First-principles data

compound & symmetry & system & method & remark & smallest-magnitude principal value of the ¹⁷O hyperfine tensor [MHz] & principal component of A(¹⁷O) with the second-largest magnitude [MHz] & oxygen-17 hyperfine interaction tensor eigenvalue farthest from zero [MHz] & core-polarisation term of the isotropic ¹⁷O HFCC [MHz] \\
\hline
IGZO & P2/m, no. 10 & defect pair of a N-on-O substitution and a Li-on-Zn substitution (N$_\text{O}$–Li$_\text{Zn}$), Ga and Zn ordered in rows, charge -1, spin 1/2, on the O site with 2 Ga and 2 Zn at a mean 2.03 Å, about Cs symmetry, nucleus: O with 2 Ga at 1.85 to 2.09 Å, 1 Zn at 1.95 Å and 1 Li at 1.99 Å, 2.78 Å from the atom with the most spin, mean of 2 alike & HSE06 & - & -7.92 & -8.14 & -21.5 & 3.29 \\
α-quartz silicon dioxide & - & Ir-on-Si substitution (Ir$_\text{Si}$), charge +2, spin 1/2, about C2 symmetry, nucleus: O with 2 Si at 1.58 to 1.63 Å, 3.89 Å from the atom with the most spin, mean of 2 alike & HSE06 & - & 0.68 & 0.75 & -2.00 & 0.64 \\
monoclinic HfO2 & P21/c & vacancy of Hf, charge -3, spin 1/2, about C1 symmetry, nucleus: O with 4 Hf at 2.17 to 2.29 Å and 1 O at 2.20 Å, 2.2 Å from the atom with the most spin & HSE06 & this charge is never the stable one & -25.8 & -26.3 & -125 & 27.7 \\
monoclinic gallia & - & defect pair of a vacant Ga site and an Al-on-Ga substitution (Va$_\text{Ga}$–Al$_\text{Ga}$), charge -1, spin 1, on the Ga site with 4 O at a mean 1.84 Å and the Ga site with 4 O at a mean 1.84 Å, about C2h symmetry, nucleus: O with 4 Ga at 1.88 to 2.10 Å, 2.73 Å from the atom with the most spin, mean of 4 alike & HSE06 & - & 0.11 & 0.12 & -7.13 & 1.88 \\